First-principles data

compound; space group; case; functional; remark; result
gaseous TiCl4(PH3); -; name: tetrachloro(phosphine)titanium; ωB97M-V//ωB97X-D3(BJ); not checked against measurements; "vertical ionization energy 10.17 eV; vertical electron affinity 2.51 eV"
Si2N2O in non-crystalline form; -; reaction Si-O + HF → Si-F + H-O of one molecule with one Si-O bond, single site chosen for a low-energy transition state: bond length 1.63 Å, Si under attack with 3 O and 1 N neighbors, departing O with 2 Si neighbors and a bond angle of 122°; rev-vdW-DF2 on r²SCAN+rVV10 geometries; "the same calculation in r2SCAN+rVV10 missed its lab check on reaction energies; a learned potential made the glass; the attacked bond doesn't fully break"; reaction energy (from the free gas and the empty glass, negative if favourable) -0.57 eV
aqueous cleavage of the Si-O bond of Si(OH)3-OAl(OH)3⁻ (a cluster model of a silicate of Al) by H3PO4; -; 1 M etchant, 3 more waters treated explicitly, associative channel; r²SCAN-D4/SMD//B3LYP-D4; "this method missed its lab check; the metal has fewer neighbors than in many solids, so may react far more easily than its film; the metal may hold too few waters; forms with a further bridge, which can be much lower, were left out"; "Gibbs energy barrier at 25 °C (largest rise from the reactants or any minimum reached first) 78.6 kJ/mol; log10 of the Eyring rate per bond in s⁻¹ (25 °C, 1 mol/L of etchant) -1.0"
amorphous In-Ga oxide (In:Ga = 1:5); -; "O vacancy (charge +1; the missing O was bonded to 3 Ga; nearest metals Ga at 1.5 Å, Ga at 2.4 Å, Ga at 2.7 Å, Ga at 2.8 Å and Ga at 3.1 Å)"; LAK on r²SCAN geometries; "not checked against measurements; a learned potential made the glass; it may ionize in a larger cell; this form is never the stable one in HSE06"; "standard deviation of the whole ESR pattern from In, Ga and H hyperfine splittings 150.5 mT; standard deviation of the whole ESR pattern from In, Ga and H hyperfine splittings (without the nucleus that adds most) 35.4 mT; participation ratio of the spin (as a share of a cell of about 180 atoms) 0.029"
amorphous 10:1:1 indium-gallium-zinc oxide; -; "O atom (bonded to 2 In and 1 Ga; 3.08 Å from the defect) at an O vacancy holding one H (charge -1; as H on metal; the missing O was bonded to 3 In; nearest metals Ga at 1.6 Å, In at 2.1 Å, In at 2.1 Å, In at 2.2 Å and In at 3.9 Å)"; HSE06 on r²SCAN geometries; "such values missed their lab check; a learned potential made the glass; it may ionize in a larger cell; metals trap two of the electrons, and in HSE06 such forms are almost never as stable as charge +1"; quadrupole coupling C_Q of ¹⁷O 5.65 MHz
monoclinic HfO2; P21/c; C on O's site next to Si on Hf's site, charge +1, spin 1/2, on the O site with 4 Hf at a mean 2.20 Å, about C1 symmetry, nucleus: Si with 3 O at 1.64 to 1.67 Å and 1 C at 1.85 Å, part of the defect, 1.85 Å from the atom with the most spin; DD-PBE0 on HSE06 geometries; "this charge is never the stable one; the isotropic part lacks core polarization"; "isotropic ²⁹Si hyperfine coupling a 41.0 MHz; axial ²⁹Si hyperfine coupling b (A∥ = a + 2b) -3.32 MHz"
the gas-phase ion-pair formation e⁻ + SnCl2(OiPr) → SnCl2⁻ + OiPr⁺ (rearranged) + e⁻; -; -; ωB97M-V//ωB97X-D3(BJ); not checked against measurements; thermochemical threshold energy at 0 K 5.35 eV
bare m-ZrO2(-111) surface; -; recoil ejection of O from the surface, O atom 0.45 Å below the topmost atom, with 3 O-Zr bonds to the surface, 10.53 eV recoil along the outward surface normal, 1.33 nm² cell, 0 K, single trajectory; r²SCAN molecular dynamics; -; "kinetic energy of the O along the normal (at 4.86 fs) 9.39 eV; kinetic energy of the O along the normal (at 10.25 fs) 6.78 eV; kinetic energy of the O along the normal (at 15.64 fs) 4.45 eV; kinetic energy of the O along the normal (at 23.83 fs) 2.81 eV; kinetic energy of the O along the normal (at 33.71 fs) 2.02 eV; kinetic energy of the O along the normal (at 43.21 fs) 1.54 eV"
α-zirconium monosilicide; -; r2SCAN-relaxed structure, b < c < a; GGA-PBEsol; -; "ballistic conductance per area (across the (001) plane) 0.244 ×10¹⁵ S/m²; ballistic conductance per area (across the (100) plane) 0.256 ×10¹⁵ S/m²; ballistic conductance per area (across the (010) plane) 0.252 ×10¹⁵ S/m²; ballistic conductance per area (across the (110) plane) 0.249 ×10¹⁵ S/m²; ballistic conductance per area (across the (101) plane) 0.258 ×10¹⁵ S/m²; ballistic conductance per area (across the (011) plane) 0.254 ×10¹⁵ S/m²"
the gas-phase dissociation SiFClBr → SiFCl + Br; -; -; B2GP-PLYP-D3(BJ)//ωB97X-D3(BJ); not checked against measurements; bond dissociation energy at 0 K 2.07 eV
IGZO; R3m, No. 160; chromium dopant on a zinc site (CrZn), using elemental reference phases for the atomic chemical potentials; r²SCAN with HSE06 band edges; not checked against measurements; "formation energy with Fermi level in mid gap -2.55 eV; most stable charge with Fermi level in mid gap 2 e"
nickel disilicide; -; A-type step on the (111) surface, fluorite structure, unreconstructed, full Si-Ni-Si trilayer termination, single-layer step on vicinal (335), terrace width 12.1 Å, second most stable edge in PBEsol at midpoint chemical potentials, lowest-coordinated edge atom 5-fold Si, 1 excess Si per period relative to bulk and terraces; RPBE on rescaled PBEsol geometries; "rough, as it depends on the slab's thickness; such dipoles came out smaller than the few measured ones"; step dipole moment per period (positive if it lowers the work function) -0.089 D
acid dissociation C2H4N3⁺ ⇌ C2H3N3 + H⁺ in water; -; ligand, in any protonation state: 1,2,4-triazole; ωB97M-V/SMD//B3LYP-D4 with 12 explicit outer waters plus a DLPNO-CCSD(T) correction found without them; the method's mean absolute error on like measurements is 1.0 log units; pKa at 25 °C 2.5
gas-phase reaction AlH2(CH2CHCH2) → AlH2 + CH2CHCH2; -; -; a collision-limit estimate on CCSD(T)//PBE0-D3(BJ) with Lindemann falloff; "not checked against measurements; the program warned about an electronic state"; log10 of an upper bound on the rate constant in s⁻¹ (300 °C, in 100 Pa of N2) -7.8
Cu(C2H5)* + H* → Cu* + C2H6* on Cu(111); -; -; rev-vdW-DF2; "the saddle is only one stage's, and another may be higher; DFT didn't follow the whole path"; "Cu-C distance in the transition state (breaking bond) 2.00 Å; C-H distance in the transition state (forming bond) 1.91 Å; magnitude of the transition state's imaginary frequency (rigid slab) 577 cm-1; net Bader charge on the adsorbate in the transition state 0.13 e; zero-point correction to the forward barrier -0.03 eV"
bare Mo(110); -; "reaction MoCl5 → MoCl4* + Cl* at a full inhibitor layer of butanal (bound by butanal → C4H7O* + ½ H2; 5.9 per nm²), less one molecule per cell,, 1.54 nm² cell"; rev-vdW-DF2//r²SCAN+rVV10; "not checked against measurements; the inhibitors move aside, over an unknown barrier; the top may be a constrained point on the way into the layer"; transition-state energy (relative to the separated reactants) -0.07 eV